* clean (111)A surface of GaAs with 2×2 reconstruction, neutral Be atom on Ga's site, 1.66 nm² cell: rev-vdW-DF2//r2SCAN+rVV10 (remark: r2SCAN+rVV10 missed its lab check; a carrier lies partly on the slab's underside) energy change on moving the solute from the fifth atomic layer to the top atomic layer (negative if favourable) 0.31 eV, segregation energy, E(atomic layer 3) − E(atomic layer 5) 0.02 eV